Calculated properties

| compound | space group | system | experiment | theory | result |
|---|---|---|---|---|---|
| Al$_2$Cd | - | thin film exposing the (100) face, about 9 Å thick ({110} on the underlying cubic axes), with In for the outermost Cd | - | PBE | work function φ 3.82 eV |
| FeCo$_2$Ni$_2$ | - | thin film exposing the (100) face, about 11 Å thick (on the ordered crystal's own axes), with Pt for the outermost Co | - | PBE | net spin moment 1.28 μB per atom |
| orthorhombic KAlTi$_2$O$_6$ | Amm2 | (110)-oriented surface, 6.4 Å film | - | HSE06 | E$_{vac}$ − E$_{VBM}$ 4.59 eV |
| monoclinic discandium trisulfide | C2/m | (010)-oriented surface, 5.5 Å film | bulk Sc2S3 (Fddd): band gap = 2.8 eV | PBEsol | computed band gap 1.40 eV |